Relaxed structures from a DFT study of W on Ga's site in GaAl3P4 (P-43m)

They can include metastable forms and reference structures, such as a clean host or a free molecule. Learned potentials proposed many of the starting structures, and made any amorphous part.

A periodic cell (Al18Ga5P24W, charge +1, net moment 2 μB), relaxed in DD-RSH-CAM:
48
Lattice="-5.4726 -5.4726 5.4726 -5.4726 5.4726 5.4726 -5.4726 0 -10.9453" pbc="T T T"
P -6.842 1.376 -6.842
Al -8.183 -2.713 -5.5
Ga -5.467 -0.001 -5.467
Al -8.192 2.725 -5.446
P -9.571 -4.097 -4.103
P -6.842 -1.374 -4.099
P -9.568 1.366 -4.1
Al -2.756 -0.023 -2.758
Al -10.965 -2.712 -2.719
Al -8.203 -0.003 -2.737
Al -10.912 2.726 -2.724
Al -5.474 2.73 -2.734
P -6.845 -4.095 -1.38
P -9.562 -1.375 -1.375
P -4.108 -1.373 -1.377
P -12.31 1.376 -1.378
P -6.847 1.371 -1.375
P -9.568 4.104 -1.369
Al -8.207 -2.744 -0.003
Ga -10.932 0 -0.003
Ga -5.481 0 -0.005
Al -8.207 2.732 -0.003
P -9.57 -4.095 1.373
P -12.305 -1.371 1.37
P -6.851 -1.375 1.367
P -1.373 -1.37 1.369
P -9.566 1.371 1.369
P -4.106 1.377 1.373
P -6.846 4.106 1.362
Al -5.45 -2.713 2.712
Al -8.211 -0.003 2.729
Al -10.942 2.73 2.726
Al -5.504 2.728 2.718
Al -13.658 -0.024 2.75
Al -2.753 0.03 2.754
P -6.845 -4.097 4.098
P -9.572 -1.374 4.091
P -4.099 -1.369 4.097
P -6.846 1.366 4.094
Al -8.223 2.724 5.44
W -5.474 -5.464 5.473
Al -8.231 -2.712 5.493
Ga -10.946 -0.002 5.458
Ga -5.471 0.008 5.469
P -6.844 -1.366 6.843
P -9.575 1.375 6.837
Al -8.19 0.031 8.186
P -9.575 -1.366 9.574

A periodic cell (Al18Ga5P24W, net moment 1 μB), relaxed in DD-RSH-CAM:
48
Lattice="-5.4726 -5.4726 5.4726 -5.4726 5.4726 5.4726 -5.4726 0 -10.9453" pbc="T T T"
P -6.831 1.368 -6.851
P -9.577 4.097 -6.837
Al -8.191 -2.718 -5.481
Ga -5.457 0.003 -5.476
Al -8.196 2.724 -5.475
P -9.573 -4.097 -4.117
P -6.835 -1.362 -4.103
P -9.569 1.37 -4.102
Al -10.943 -2.725 -2.733
Al -8.205 0.004 -2.74
Al -2.737 -0.008 -2.739
Al -10.938 2.73 -2.732
P -6.852 -4.094 -1.383
P -9.566 -1.366 -1.373
P -4.1 -1.378 -1.376
P -12.317 1.372 -1.374
P -6.843 1.374 -1.375
P -9.566 4.099 -1.376
Al -8.207 -2.734 -0.003
Ga -10.943 0 -0.002
Ga -5.47 0.001 -0.007
Al -8.207 2.738 -0.003
P -9.563 -4.094 1.375
P -12.314 -1.376 1.37
P -6.847 -1.366 1.365
P -9.571 1.375 1.369
P -4.099 1.373 1.368
P -6.848 4.101 1.369
Al -10.945 -2.735 2.736
Al -5.472 -2.726 2.726
Al -13.677 -0.008 2.732
Al -8.209 0.004 2.733
Al -2.736 0.009 2.738
Al -10.944 2.738 2.729
Al -5.479 2.73 2.727
P -6.845 -4.096 4.111
P -9.58 -1.362 4.095
P -4.096 -1.369 4.093
P -6.847 1.37 4.097
W -5.472 -5.468 5.47
Al -8.224 -2.717 5.474
Ga -10.956 0.003 5.466
Ga -5.471 0.002 5.469
Al -8.219 2.724 5.471
P -6.846 -1.367 6.846
P -9.585 1.367 6.846
P -6.839 4.097 6.834
Al -8.206 0.009 8.201

A periodic cell (Al18Ga5P24W, charge -1), relaxed in DD-RSH-CAM:
48
Lattice="-5.4726 -5.4726 5.4726 -5.4726 5.4726 5.4726 -5.4726 0 -10.9453" pbc="T T T"
P -6.848 1.361 -6.864
Al -8.223 -2.744 -5.472
Ga -5.476 -0.007 -5.497
Al -8.219 2.724 -5.502
P -9.592 -4.126 -4.125
P -6.848 -1.372 -4.112
P -9.586 1.368 -4.112
P -4.11 1.365 -4.115
Al -10.94 -2.746 -2.755
Al -8.225 -0.005 -2.754
Al -2.744 0.003 -2.742
Al -10.975 2.726 -2.747
Al -5.483 2.73 -2.747
P -6.856 -4.107 -1.375
P -9.584 -1.373 -1.375
P -4.106 -1.391 -1.387
P -12.332 1.359 -1.374
P -6.857 1.363 -1.386
P -9.576 4.085 -1.388
Al -8.22 -2.74 -0.009
Ga -10.964 -0.009 -0.001
Ga -5.472 -0.009 -0.018
Al -8.219 2.732 -0.009
P -12.333 -1.39 1.37
P -6.854 -1.373 1.356
P -1.376 -1.369 1.355
P -9.581 1.363 1.369
P -4.108 1.36 1.358
P -6.862 4.087 1.369
Al -5.498 -2.746 2.736
Al -13.694 0.003 2.725
Al -8.213 -0.005 2.735
Al -2.748 -0.022 2.728
Al -10.957 2.73 2.728
Al -5.466 2.727 2.73
P -6.85 -4.123 4.107
P -9.589 -1.373 4.092
P -4.114 -1.383 4.095
P -6.853 1.368 4.096
P -4.116 4.103 4.101
Al -8.217 -2.743 5.454
Ga -10.96 -0.007 5.476
Ga -5.482 -0.012 5.463
Al -8.218 2.725 5.486
W -5.484 5.464 5.461
P -6.852 -1.381 6.833
P -9.59 1.362 6.846
Al -8.217 -0.02 8.199

A periodic cell (Al18Ga5P24W, charge -3, net moment 2 μB), relaxed in DD-RSH-CAM:
48
Lattice="-5.4726 -5.4726 5.4726 -5.4726 5.4726 5.4726 -5.4726 0 -10.9453" pbc="T T T"
P -6.879 1.381 -6.849
Al -8.218 -2.784 -5.471
Ga -5.493 0.013 -5.496
Al -8.223 2.793 -5.492
W -10.959 5.448 -5.451
P -6.854 -1.369 -4.116
P -9.579 1.407 -4.117
P -9.513 -4.138 -4.048
Al -10.933 -2.78 -2.754
Al -13.628 -0.007 -2.77
Al -8.225 0.015 -2.765
Al -2.76 0 -2.772
Al -5.485 -2.73 -2.74
Al -10.949 2.778 -2.749
P -9.57 -1.369 -1.388
P -4.109 -1.367 -1.391
P -12.293 1.365 -1.384
P -6.855 1.377 -1.387
P -9.562 4.105 -1.365
P -6.818 -4.093 -1.341
Al -8.206 -2.719 -0.002
Ga -10.932 -0.003 0.001
Ga -5.478 0.002 -0.007
Al -8.209 2.732 -0.002
P -9.597 -4.091 1.34
P -12.307 -1.366 1.384
P -6.839 -1.37 1.381
P -1.448 -1.341 1.444
P -9.566 1.378 1.385
P -4.121 1.373 1.381
P -6.854 4.106 1.357
Al -5.472 -2.784 2.743
Al -10.936 -2.731 2.732
Al -5.462 2.788 2.747
Al -13.651 0 2.764
Al -8.187 0.016 2.753
Al -2.786 0.001 2.762
P -6.886 -4.148 4.038
P -9.556 -1.374 4.101
P -4.119 -1.408 4.118
P -6.835 1.407 4.108
Al -8.189 -2.787 5.455
Ga -10.921 0.003 5.482
Ga -5.471 -0.017 5.468
Al -8.201 2.78 5.477
P -6.821 -1.41 6.819
P -9.538 1.369 6.841
P -9.517 -1.311 9.507

A periodic cell (Al18Ga5P24W, charge -3, net moment 4 μB), relaxed in DD-RSH-CAM:
48
Lattice="-5.4726 -5.4726 5.4726 -5.4726 5.4726 5.4726 -5.4726 0 -10.9453" pbc="T T T"
P -6.838 1.363 -6.857
Al -8.215 -2.737 -5.459
Ga -5.463 0.02 -5.492
Al -8.223 2.744 -5.501
P -9.535 -4.056 -4.069
P -6.83 -1.353 -4.108
P -9.572 1.372 -4.105
P -12.354 4.051 -4.058
Al -10.932 -2.739 -2.751
Al -5.475 -2.736 -2.733
Al -13.689 -0.029 -2.718
Al -8.215 0.013 -2.748
Al -2.712 0.024 -2.723
Al -10.959 2.739 -2.744
P -6.844 -4.091 -1.364
P -9.575 -1.358 -1.367
P -4.082 -1.381 -1.38
P -12.316 1.359 -1.355
P -6.847 1.385 -1.379
P -9.566 4.094 -1.383
Al -8.208 -2.729 -0.001
Ga -10.953 0.001 0.013
Ga -5.462 0.006 -0.021
W -0.01 -0.003 0.008
Al -8.208 2.732 -0.001
P -4.096 1.362 1.348
P -9.574 -4.09 1.365
P -12.334 -1.38 1.372
P -6.838 -1.354 1.359
P -9.575 1.384 1.377
P -6.846 4.095 1.377
Al -10.946 -2.736 2.727
Al -5.479 -2.734 2.738
Al -13.701 0.026 2.715
Al -8.2 0.014 2.739
Al -2.726 -0.026 2.711
Al -5.452 2.742 2.74
P -6.869 -4.056 4.052
P -9.581 -1.359 4.097
P -4.095 -1.369 4.097
P -6.841 1.372 4.097
P -4.073 4.066 4.063
Al -8.191 -2.741 5.448
Ga -10.95 0.013 5.482
Ga -5.471 -0.03 5.469
Al -8.195 2.74 5.491
P -6.846 -1.369 6.843
P -9.577 1.359 6.849

A periodic cell (Al18Ga5P24W, charge -2, net moment 1 μB), relaxed in DD-RSH-CAM:
48
Lattice="-5.4726 -5.4726 5.4726 -5.4726 5.4726 5.4726 -5.4726 0 -10.9453" pbc="T T T"
P -6.849 1.357 -6.872
Al -8.239 -2.767 -5.47
Ga -5.475 -0.005 -5.499
Al -8.213 2.727 -5.514
P -9.602 -4.146 -4.146
P -6.854 -1.37 -4.122
P -9.581 1.378 -4.115
Al -10.936 -2.771 -2.781
Al -8.227 -0.002 -2.758
Al -10.982 2.731 -2.754
Al -5.49 -2.732 -2.748
Al -2.743 0.018 -2.728
P -6.857 -4.102 -1.376
P -9.588 -1.376 -1.384
P -4.11 -1.389 -1.387
P -12.325 1.361 -1.372
P -6.857 1.369 -1.389
P -9.573 4.089 -1.396
Al -8.217 -2.723 -0.01
Ga -10.958 -0.011 -0.004
Ga -5.477 -0.009 -0.015
Al -8.219 2.741 -0.009
P -9.579 -4.101 1.355
P -12.328 -1.388 1.37
P -6.845 -1.377 1.366
P -1.409 -1.365 1.373
P -9.579 1.368 1.37
P -4.115 1.364 1.359
P -6.867 4.091 1.376
Al -10.948 -2.732 2.727
Al -13.696 0.018 2.711
Al -8.208 -0.003 2.738
Al -2.756 -0.012 2.723
Al -5.459 2.735 2.741
Al -5.498 -2.771 2.765
P -6.839 -4.143 4.127
P -9.583 -1.371 4.1
P -4.116 -1.383 4.101
P -6.861 1.379 4.1
Al -8.2 -2.764 5.451
Ga -10.962 -0.008 5.476
Ga -5.483 -0.011 5.463
Al -8.228 2.726 5.499
W -5.488 5.415 5.466
P -6.848 -1.382 6.826
P -9.592 1.354 6.855
Al -8.209 -0.011 8.204
P -9.56 -1.358 9.558

A periodic cell (Al18Ga5P24W, charge -2, net moment 5 μB), relaxed in DD-RSH-CAM:
48
Lattice="-5.4726 -5.4726 5.4726 -5.4726 5.4726 5.4726 -5.4726 0 -10.9453" pbc="T T T"
P -6.846 1.353 -6.861
Al -8.236 -2.755 -5.472
Ga -5.467 -0.002 -5.505
Al -8.232 2.728 -5.51
P -9.553 -4.067 -4.075
P -6.841 -1.368 -4.127
P -9.58 1.365 -4.109
Al -10.951 -2.753 -2.765
Al -8.228 -0.015 -2.757
Al -10.979 2.726 -2.756
Al -5.495 -2.736 -2.738
Al -2.726 0.013 -2.723
P -6.862 -4.108 -1.368
P -9.6 -1.367 -1.37
P -4.098 -1.394 -1.387
P -12.325 1.35 -1.361
P -6.86 1.373 -1.399
P -9.574 4.079 -1.396
Al -8.219 -2.723 -0.008
Ga -10.965 -0.009 0.016
Ga -5.473 -0.006 -0.035
Al -8.219 2.732 -0.008
P -4.114 1.352 1.344
P -9.577 -4.108 1.352
P -12.341 -1.392 1.37
P -6.837 -1.365 1.35
P -9.58 1.372 1.382
P -6.864 4.082 1.378
Al -5.486 -2.751 2.747
Al -10.946 -2.736 2.719
Al -13.713 0.014 2.706
Al -8.21 -0.015 2.738
Al -2.737 -0.021 2.708
Al -5.461 2.727 2.739
P -4.07 4.05 4.047
P -6.884 -4.066 4.054
P -9.596 -1.37 4.106
P -4.106 -1.373 4.093
P -6.859 1.365 4.093
Al -8.2 -2.755 5.454
Ga -10.97 -0.005 5.484
Ga -5.483 -0.023 5.463
Al -8.209 2.727 5.494
W -5.486 5.449 5.465
P -6.857 -1.372 6.835
P -9.595 1.352 6.844
P -6.896 4.049 6.881
Al -8.229 -0.021 8.218

A periodic cell (Al18Ga5P24W, charge -1, net moment 2 μB), relaxed in DD-RSH-CAM:
48
Lattice="-5.4726 -5.4726 5.4726 -5.4726 5.4726 5.4726 -5.4726 0 -10.9453" pbc="T T T"
P -6.83 1.362 -6.866
P -9.574 -1.374 -6.841
Al -8.198 -2.741 -5.477
Ga -5.456 0.008 -5.487
Al -8.186 2.733 -5.5
P -9.563 -4.114 -4.138
P -6.836 -1.354 -4.115
P -9.566 1.387 -4.113
Al -10.93 -2.754 -2.765
Al -8.211 0.012 -2.751
Al -5.478 -2.727 -2.747
Al -13.664 0.001 -2.74
Al -2.737 0.011 -2.72
Al -10.955 2.743 -2.748
P -6.851 -4.091 -1.38
P -15.005 -1.358 -1.387
P -9.569 -1.368 -1.383
P -4.109 -1.377 -1.375
P -12.305 1.37 -1.376
P -6.846 1.379 -1.378
P -9.561 4.102 -1.389
Al -8.205 -2.721 -0.004
Ga -10.939 0 -0.006
Ga -5.474 0.002 -0.001
Al -8.207 2.745 -0.003
P -9.562 -4.09 1.371
P -12.307 -1.377 1.369
P -6.842 -1.368 1.376
P -1.417 -1.366 1.386
P -9.569 1.377 1.371
P -4.111 1.375 1.372
P -6.856 4.103 1.381
Al -10.937 -2.727 2.738
Al -13.678 0.01 2.714
Al -8.202 0.011 2.743
Al -2.751 0.002 2.734
Al -5.462 2.747 2.745
Al -5.481 -2.755 2.758
P -6.849 -4.114 4.129
P -9.578 -1.356 4.105
P -6.851 1.387 4.109
Al -8.215 -2.741 5.468
Ga -10.958 0.005 5.478
Ga -5.471 -0.005 5.468
Al -8.233 2.732 5.495
W -5.476 5.432 5.475
P -6.839 -1.373 6.834
P -9.586 1.357 6.86

A periodic cell (Al18Ga5P24W, charge -1, net moment 4 μB), relaxed in DD-RSH-CAM:
48
Lattice="-5.4726 -5.4726 5.4726 -5.4726 5.4726 5.4726 -5.4726 0 -10.9453" pbc="T T T"
P -6.863 1.374 -6.851
Al -8.212 -2.769 -5.471
Ga -5.481 0.006 -5.499
Al -8.211 2.772 -5.491
P -6.847 -1.37 -4.119
P -9.575 1.4 -4.113
P -9.515 -4.122 -4.047
Al -13.64 -0.006 -2.766
Al -8.218 0.01 -2.762
Al -2.761 0.003 -2.77
Al -10.933 -2.765 -2.746
Al -5.484 -2.731 -2.738
Al -10.957 2.763 -2.745
P -9.57 -1.365 -1.383
P -4.105 -1.369 -1.387
P -12.298 1.363 -1.377
P -6.851 1.378 -1.39
P -9.564 4.096 -1.374
P -6.824 -4.096 -1.346
Al -8.206 -2.724 -0.003
Ga -10.937 -0.001 0.005
Ga -5.477 0.004 -0.012
W -0.005 0.002 0.003
Al -8.209 2.735 -0.002
P -9.59 -4.095 1.34
P -12.31 -1.369 1.382
P -6.84 -1.364 1.375
P -1.427 -1.352 1.428
P -9.565 1.376 1.385
P -4.115 1.369 1.372
P -6.851 4.097 1.367
Al -5.478 -2.765 2.737
Al -10.933 -2.732 2.73
Al -5.458 2.767 2.741
Al -13.655 0.003 2.763
Al -8.195 0.01 2.753
Al -2.775 -0.006 2.759
P -6.896 -4.122 4.036
P -9.566 -1.371 4.108
P -4.118 -1.397 4.116
P -6.841 1.401 4.107
Al -8.2 -2.768 5.461
Ga -10.933 0.002 5.489
Ga -5.471 -0.004 5.469
Al -8.207 2.768 5.486
P -6.823 -1.396 6.822
P -9.553 1.37 6.843
P -9.521 -1.34 9.519

A periodic cell (Al18Ga5P24W, net moment 3 μB), relaxed in DD-RSH-CAM with forces of up to 0.12 eV/Å left:
48
Lattice="-5.4726 -5.4726 5.4726 -5.4726 5.4726 5.4726 -5.4726 0 -10.9453" pbc="T T T"
P -6.836 1.367 -6.855
Al -8.193 -2.737 -5.496
Ga -5.46 0.005 -5.481
Al -8.182 2.737 -5.478
P -9.556 -4.118 -4.14
P -6.843 -1.365 -4.12
P -9.566 1.385 -4.113
Al -10.945 -2.755 -2.766
Al -13.639 0.024 -2.76
Al -5.482 -2.729 -2.743
Al -8.207 0.006 -2.75
Al -2.748 -0.002 -2.733
Al -10.935 2.751 -2.75
P -6.851 -4.094 -1.377
P -9.571 -1.382 -1.398
P -4.114 -1.37 -1.372
P -14.975 -1.349 -1.406
P -12.288 1.379 -1.38
P -6.843 1.379 -1.383
P -9.562 4.105 -1.381
Al -8.205 -2.723 -0.003
Ga -10.923 -0.003 -0.01
Ga -5.49 -0.001 0.002
Al -8.209 2.736 -0.003
P -9.561 -4.093 1.368
P -12.299 -1.37 1.366
P -6.84 -1.381 1.39
P -1.448 -1.358 1.407
P -9.572 1.377 1.377
P -4.128 1.381 1.375
P -6.855 4.105 1.372
Al -10.933 -2.73 2.734
Al -13.667 -0.002 2.725
Al -8.206 0.005 2.742
Al -5.481 2.755 2.744
Al -5.467 -2.756 2.759
Al -2.777 0.025 2.755
P -6.857 -4.119 4.132
P -9.572 -1.367 4.111
P -4.109 -1.369 4.109
P -6.849 1.386 4.106
Al -8.22 -2.736 5.488
Ga -10.954 0.003 5.472
Ga -5.472 0.003 5.469
Al -8.235 2.734 5.472
W -5.477 5.41 5.476
P -6.833 -1.367 6.831
P -9.58 1.364 6.849

A periodic cell (Al18Ga5P24W, net moment 3 μB), relaxed in HSE06:
48
Lattice="-5.4726 -5.4726 5.4726 -5.4726 5.4726 5.4726 -5.4726 0 -10.9453" pbc="T T T"
P -6.835 1.364 -6.852
Al -8.189 -2.733 -5.492
Ga -5.461 0.003 -5.481
Al -8.179 2.734 -5.475
P -9.553 -4.11 -4.128
P -6.838 -1.36 -4.116
P -9.568 1.383 -4.114
Al -10.946 -2.748 -2.756
Al -13.636 0.021 -2.766
Al -5.481 -2.731 -2.745
Al -8.206 0.007 -2.747
Al -2.755 -0.001 -2.739
Al -10.933 2.745 -2.741
P -6.845 -4.094 -1.371
P -14.973 -1.358 -1.415
P -9.57 -1.374 -1.39
P -4.117 -1.369 -1.373
P -12.291 1.373 -1.376
P -6.842 1.377 -1.377
P -9.562 4.108 -1.378
Al -8.206 -2.724 -0.003
Ga -10.926 -0.002 -0.008
Ga -5.486 0 0
Al -8.208 2.737 -0.003
P -9.569 -4.093 1.363
P -12.296 -1.368 1.366
P -6.841 -1.373 1.382
P -1.45 -1.367 1.415
P -9.573 1.376 1.371
P -4.125 1.375 1.371
P -6.853 4.109 1.37
Al -10.934 -2.732 2.737
Al -5.467 -2.748 2.749
Al -13.66 -0.002 2.732
Al -8.207 0.007 2.74
Al -5.483 2.748 2.736
Al -2.78 0.021 2.761
P -6.86 -4.111 4.119
P -9.575 -1.362 4.108
P -4.114 -1.371 4.115
P -6.847 1.383 4.107
Al -8.224 -2.734 5.485
Ga -10.952 0.001 5.472
Ga -5.472 0.004 5.469
Al -8.239 2.73 5.469
W -5.477 5.411 5.475
P -6.828 -1.37 6.825
P -9.582 1.36 6.847
